First-principles data

PET-OMat-S+D3(BJ) (machine-learned potential) run on titanite-type CaGe₂O₅ (#15), ε_biax = +1.2% in the (100) plane finished: energy relative to the unstrained cell = 3.050 meV/atom, mean in-plane stress, positive in tension = 3.437 GPa
rVV10 run on rock-salt SnTe (#225), -2.4% uniaxial strain parallel to [001] finished: energy relative to the unstrained cell = 8.146 meV/atom, uniaxial stress, positive in tension = -2.981 GPa
r2SCAN run on Pb6SSe4Te (P3m1), -2.4% biaxial strain in the (0001) plane finished: energy relative to the unstrained cell = 8.320 meV/atom, mean in-plane stress, positive in tension = -1.876 GPa
PBEsol run on TaNbO5 (Cm), +1.5% shear strain between [001] and [010] finished: energy relative to the unstrained cell = 0.249 meV/atom, shear stress = 0.295 GPa
PBEsol run on NNi₈ (#225), +1% uniaxial strain parallel to [001] finished: energy relative to the unstrained cell = 0.537 meV/atom, uniaxial stress, positive in tension = 1.698 GPa
PET-OMat-S (machine-learned potential) run on As₂La₂SSc₄ (#8), ε_biax = -1.6% in the (001) plane finished: energy relative to the unstrained cell = 4.126 meV/atom, mean in-plane stress, positive in tension = -1.700 GPa
PET-OMat-S+D3(BJ) (machine-learned potential) run on Mg₂S₄Si (#164), -1% uniaxial strain parallel to [112̄0] finished: energy relative to the unstrained cell = 0.413 meV/atom, uniaxial stress, positive in tension = -0.690 GPa
EAM (force field) run on AgCu₄Pt₃ (#25), -1% uniaxial strain parallel to [010] finished: energy relative to the unstrained cell = 0.260 meV/atom, uniaxial stress, positive in tension = -0.604 GPa